Calculated properties

tetragonal SrAg2(CN)4 (space group I4/mmm, tetragonal) by a learned potential, harmonic, on a structure that the potential relaxed and DFT didn't -> lowest Γ-point optical phonon frequency from a machine-learned potential (negative if imaginary) 50 cm^-1, MLIP highest zone-center phonon frequency without the non-analytical correction 2209 cm^-1, lowest phonon frequency at cell-doubling wavevectors from a machine-learning potential (negative if imaginary) -50 cm^-1, MLIP minimum phonon frequency ω_min (negative if imaginary, otherwise 0) -50 cm^-1, MLIP maximum phonon frequency 2209 cm^-1
tetragonal CoGa2 (space group P4/mmm, tetragonal) by PET-OMat, harmonic (on a structure that the potential relaxed and DFT didn't) -> lowest Γ-point optical phonon frequency from a machine-learned potential (negative if imaginary) 106 cm^-1, MLIP highest zone-center phonon frequency without the non-analytical correction 232 cm^-1, lowest phonon frequency at cell-doubling wavevectors from a machine-learning potential (negative if imaginary) 51 cm^-1, MLIP minimum phonon frequency ω_min (negative if imaginary, otherwise 0) 0 cm^-1, MLIP maximum phonon frequency 269 cm^-1, first moment of the normalised phonon DOS from a machine-learned potential 162 cm^-1